Computed values

Calculations on the reaction H2* → 2 H* on Co/Si-terminated CoSi(100) precovered with 8.5 Cl per nm² (1.17 nm² cell) with rev-vdW-DF2 (remark: not checked against measurements; the surface itself rearranges) yield a ΔE_rxn (species adsorbed separately) of -0.08 eV.

Calculations on a wurtzite Ga0.67Sc0.33N(0001) thin-film capacitor with its top and bottom Ta(110) electrodes shorted together (film of 8 cation monolayers, minority cations ordered in zigzag chains, bcc Ta strained in-plane to the film, single-domain) with LDA on r2SCAN+rVV10 geometries (remark: not checked against measurements; the electrode is strained by up to 6.4%; an interface reacted; rough, as the potential in the film isn't linear) yield an E⊥ in the film (normal to the film plane, negative if opposing P) of -0.7 MV/cm.

Calculations on a wurtzite Al0.67Sc0.33N(0001) thin-film capacitor with its top and bottom Mo(110) electrodes shorted together (8 cation planes thick, ordered alloy with zigzag chains of the rarer cation, bcc Mo strained to fit the film, abrupt single-domain model, with 1/3 N removed for each outermost cation at its top interface, polarized away from the top interface) with r2SCAN+rVV10 (remark: not checked against measurements) yield a mid-film out-of-plane polarization as a fraction of the bulk value of 103 %.

With hybrid DFT (HSE06), we obtain for the point defect Sb_B in zinc-blende BAs (total magnetic moment 0 μB for q = +2 and 1 μB for q = +1) a trap level Et − Ev (2+/+) of 1.02 eV and a trap depth Ec − Et (2+/+) of 0.81 eV.

With r2SCAN with HSE06 band edges, we obtain for the point defect Cd_Al in InAl3As4 in P-43m (ordered alloy) (remark: may be too deep; only probably shallow; this method missed its lab check) a trap level Et − Ev (0/−) of 0.19 eV and a trap depth Ec − Et (0/−) of 1.96 eV.

With hybrid DFT (HSE06), we obtain for Se on O's site in monoclinic HfO2 in P21/c (charge -1, spin 1/2, on the O site with 3 Hf at a mean 2.08 Å, about C1 symmetry, nucleus: Hf with 7 O at 2.05 to 2.27 Å, 5.53 Å from the atom with the most spin) (remark: hardly checked against measurements for such a metal; the orbital term is left out, and may be large; the isotropic part lacks core polarization) a ¹⁷⁷Hf Fermi contact hyperfine interaction of 10.7 MHz and a ¹⁷⁷Hf anisotropic hyperfine parameter b (A∥ = a + 2b) of -0.28 MHz.

With rev-vdW-DF2, we obtain for SiHCl2 adsorbed on the CH3-precovered Si-terminated NbSi2(10-12) surface (7.8 CH3/nm²) (slab area 1.53 × 10⁻¹⁴ cm² per cell) (remark: the surface itself rearranges; may include a further rebuilding of the surface) a total net Bader charge summed over the adsorbate atoms of -0.58 e, a Δφ on adsorption of 0.73 eV and a largest harmonic frequency of the adsorbed species of 2017 cm^-1.

Calculations on antiparallel bilayer MgCl2 with AbC AcB stacking (stacking notation starts at the bottom, capitals mark anions) with optB86b-vdW (remark: not checked against measurements) yield an interlayer separation measured between the facing planes of atoms of 3.088 angstrom, an electrostatic potential difference (vacuum above minus vacuum below) of -8.9 mV, an in-plane rigid-layer mode frequency of 20.2 cm^-1, a layer-breathing mode (LBM) frequency for rigid layers of 44.1 cm^-1 and an interlayer electrostatic potential difference (top minus bottom, averaged over each layer's atoms) of -9.0 mV.

Calculations on the point defect Os_Si in β-Si3N4 (charge +1, spin 1/2, about Cs symmetry, nucleus: Si with 4 N at 1.71 to 1.73 Å, 3.02 Å from the atom with the most spin, mean of 2 alike) with hybrid DFT (HSE06) (remark: the isotropic part lacks core polarization) yield a ²⁹Si a_iso of 4.43 MHz and a ²⁹Si anisotropic HFCC A_aniso (A∥ = A_iso + 2A_aniso) of -0.60 MHz.

Calculations on the N_i-As_Si complex in diamond cubic Si in Fd-3m (total magnetic moment 0 μB for q = +2 and 1 μB for q = +1) with hybrid DFT (HSE06) (remark: one charge is never the lowest (negative U); the pair isn't bound at some charges) yield a trap level Et − Ev (2+/+) of 0.23 eV and a trap depth Ec − Et (2+/+) of 0.91 eV.

With hybrid DFT (HSE06), we obtain for substitutional Al at the Si site near the interface between SiO2 and the polar faces of 4H-SiC (1.3 Å into the amorphous SiO2 from interface 2, the C face, (000-1), of 4H-SiC against SiO2, at a site bonded to 1 C + 3 O) (remark: one site in one model) a spin-only total magnetic moment of the supercell, charge state -1 of 0.00 μ_B, a distance from the Al atom to its nearest bonded neighbor, O, in the -1 charge state of 1.696 angstrom and an IAO partial charge on Al (charge state -1) of 1.24 e.

With rev-vdW-DF2, we obtain for the reaction Cu(hfac)2* + H* → Cu(hfac)* + Hhfac* on Al/Cu-terminated η2-CuAl(001) (axes b < c < a) (Hhfac: hexafluoroacetylacetone (enol), hfac: hexafluoroacetylacetonate) (remark: this method missed its lab check) a transition-state energy relative to the separately adsorbed reactants of 1.58 eV.

Calculations on Zn substituting for Al at the Σ5 (310)[001] symmetric tilt grain boundary in θ-CuAl2 (solute coverage of 1.1 nm⁻²) with r2SCAN + Landauer transport (remark: this method missed its lab check on pure metals' clean boundaries; may include another fault beside the boundary; may not be converged) yield a solute-induced increase in specific grain boundary resistance of 0.011 fΩ m², a RA product of 0.513 fΩ m², an electron reflection coefficient R (mean) of 32.2 % and an area-normalized Landauer conductance of 0.6275 ×10¹⁵ S/m².

With optB88-vdW on rev-vdW-DF2 geometries, we obtain for an ordered monolayer of the carboxylic acid C3H6O2 (R-COOH → RCOO* + H*, R = ethyl, H* on a surface anion) on clean AlN(10-10) surface (grafting density 3.24 molecules/nm², 1 per simulation cell) (remark: this kind of calculation missed its lab check; such changes were mostly too negative) a work function change upon coating (vacuum level shift, no band bending) of -1.87 eV.

Calculations on H interstitial near the Al2O3–Ge(001) interface (interface 2, Al2O3 against the lower (001) face of Ge, 6.8 Å into the Ge, bonded to 2 Ge when charged +1, to 1 Ge when charged -1) with hybrid DFT (HSE06) (remark: one site in one model; a metastable level; not converged with the cell's size; this method missed its lab check) yield a +1/0 CTL with respect to the VBM of Ge of 0.43 eV, a trap level depth Ec − Et for the +1/0 transition, relative to Ec of germanium of 0.24 eV, a thermodynamic charge-state transition energy (+1/0) measured from the valence band top of amorphous Al2O3 of 2.68 eV, an energy from the +1/0 transition level up to the amorphous Al2O3 CBM of 2.76 eV, a 0/-1 CTL with respect to the VBM of Ge of 0.27 eV and a trap level depth Ec − Et for the 0/-1 transition, relative to Ec of germanium of 0.39 eV.

Calculations on an O atom (bonded to 4 In; to 3 In and 1 Ga without the defect; 3.67 Å from the defect) at an O vacancy (charge +2; the missing O was bonded to 2 In and 1 Ga; nearest metals In at 2.0 Å, In at 2.1 Å, Ga at 2.4 Å, In at 2.9 Å and Ga at 3.4 Å) in amorphous In-Ga oxide (In:Ga = 2:1) with DFT (r2SCAN) (remark: not checked against measurements; a learned potential made the glass; includes a lasting rearrangement of the glass; without the cell's charged background, about 0.2 eV higher per unit of positive charge; with the core hole its sign may differ) yield an initial-state oxygen 1s core-electron binding energy minus its mean value in the film without defects of -0.20 eV and an O 1s binding energy shift in the initial-state approximation, relative to the same atom without the defect of -0.17 eV.